Simulation summary

[r²SCAN] Mg2Ru5B4 (space group Pbam): minimum unscreened plasma energy over polarizations = 2.44 eV